According to GGA-PBEsol, tetragonal ordered PbSe0.25Te0.75 in P4/mmm has an atomic volume of 32.0 Å3/atom.

According to HSE, ReMoO6 in P4/nmm has a calculated E_gap of 0.00 eV.

At the HSE level, trigonal Cd3Se2Te in P3m1 shows a calculated E_g (direct) of 0.680 eV.

At the GW (G₀W₀@PBEsol) level, cubic AlSb in F-43m (-0.8% axial strain in the [110] direction) shows a calculated E_gap of 1.61 eV. In the lab, unstrained AlSb (zincblende, F-43m) shows a band gap of 1.62 eV.

According to GGA-PBEsol, ZnTa2O6 in P42/mnm has an average electron effective mass of 0.92 m0.

According to GGA-PBEsol, InAgAu2Sn2 in Immm has an atomic volume of 21.1 Å3/atom.

According to PBE+D3(BJ), Sn3S5Se in Cm (remark: doubtful) has an average electron effective mass of 0.36 m0.

According to GGA-PBEsol, orthorhombic ZnSiN2 (under 20 GPa pressure) has an average electron effective mass of 0.38 m0.